DFT results

compound	symmetry	case	theory	result
trigonal MgBe2N2(10-11) surface	P-3m1, No. 164	11.4 Å thick film	TASK	ionization potential 3.74 eV
rhombohedral KB2SbO6	R-3, No. 148	-	HSE06	lattice parameter a 4.885 Å; lattice parameter c 18.43 Å